[r2SCANh] NaCu11(PO4)4 [Cm]: ΔEf = -1.41 eV atom⁻¹
[r2SCAN meta-GGA] Mg3HfCu8H [Cm]: ΔEf = -0.12 eV atom⁻¹
[r2SCAN meta-GGA] Li2HfN2 [P-3m1]: ΔEf = -1.37 eV atom⁻¹
[r2SCAN+rVV10] tetragonal Pt6SbSc [P4/mmm]: ΔEf = -0.66 eV atom⁻¹
[r2SCAN+D4] trigonal Al2Zn [P-3m1]: ΔEf = 0.03 eV atom⁻¹
[r2SCANh] sulvanite Cu3NbS4 [P-43m]: ΔEf = -0.76 eV atom⁻¹
[r2SCAN meta-GGA] tetragonal BiGa2Sm5 [I4/mcm]: ΔEf = -0.70 eV atom⁻¹
[r2SCAN+rVV10] tetragonal NbSe4 [P4/mcc]: ΔEf = -0.62 eV atom⁻¹
[revTPSS] cubic Al7Cr [Fm-3m]: ΔEf = -0.01 eV atom⁻¹; vs measured: Al7Cr (C2/m): formation enthalpy -22.4 kcal/mol (298 K)
[r2SCAN meta-GGA] tetragonal Pt8Ta [I4/mmm]: ΔEf = -0.45 eV atom⁻¹
[r2SCAN+rVV10] monoclinic AsBFH4NO4 [Cc]: ΔEf = -1.44 eV atom⁻¹
[r2SCAN+rVV10] tetragonal AlInSe4Sr [P4/nbm]: ΔEf = -1.33 eV atom⁻¹
[r2SCAN+rVV10] orthorhombic As3CaTh2 [Immm]: ΔEf = -1.61 eV atom⁻¹
[HSE06 hybrid DFT] cubic Cu2NZr4 [Fd-3m]: ΔEf = -0.68 eV atom⁻¹
[r2SCAN meta-GGA] Ti6Nb17MoO36 [P1]: ΔEf = -2.76 eV atom⁻¹
[r2SCAN meta-GGA] orthorhombic DyGa2Pt [Cmcm]: ΔEf = -1.03 eV atom⁻¹
[r2SCAN+rVV10] orthorhombic Li2O3Si [Cmc21]: ΔEf = -2.77 eV atom⁻¹; vs measured: formation enthalpy -1653 kJ/mol (orthorhombic)
[r2SCAN meta-GGA] tetragonal SeSiZr [P4/nmm]: ΔEf = -1.20 eV atom⁻¹
[r2SCAN meta-GGA] 211 MAX phase AlCNb2: ΔEf = -0.60 eV atom⁻¹
[r2SCAN meta-GGA] cubic Mg6NiO8 [Fm-3m]: ΔEf = -2.60 eV atom⁻¹
[r2SCAN meta-GGA] monoclinic Co6O19Sr7 [P2/c]: ΔEf = -2.09 eV atom⁻¹
[r2SCAN meta-GGA] hexagonal AlC2Nb4Sn [P-6m2]: ΔEf = -0.53 eV atom⁻¹
[r2SCAN meta-GGA] tetragonal Ir3Ti4W [P4/mmm]: ΔEf = -0.72 eV atom⁻¹
[r2SCAN meta-GGA] monoclinic Ga2La3Ru2 [P21/m]: ΔEf = -0.54 eV atom⁻¹